Calculated properties

crystal; symmetry; functional; magnetic moment [μB/atom]
ScZrN; P3m1; r²SCAN; 0.08
K2Cu(C2O4)2·4H2O; P21/c; r2SCAN+U+rVV10; 0.04
Cs2ReClF5; I4mm; r²SCAN; 0.00
Fe3Cl8; C2/m; r2SCAN+U+rVV10; 0.00
MgMnNi4; F-43m; r²SCAN; 1.01
Na2CaGdF8; I-4m2; r²SCAN; 0.50
CeP2Se6; P42/m; r2SCAN+rVV10; 0.00
AgPd3Cl8; C2/m; r2SCAN+rVV10; 0.00